Computed values

We ran DFT-r2SCAN on a vacancy–O defect pair (V_Al–O_i) in platinum dialuminide [Fm-3m] (remark: not checked against measurements; a lower pair with a displaced host atom isn't counted; a host atom left its site as it relaxed; only metastable, as the same atoms are lower as a pair) and found that its formation energy relative to that of O's most stable site (extreme Pt-rich limit, where a native defect costs no energy) is 2.33 eV, its formation energy relative to that of O's most stable site (extreme Al-rich limit, where a native defect costs no energy) is 4.06 eV and its formation energy relative to that of O's most stable site (chemical potentials midway between their two extremes) is 2.95 eV.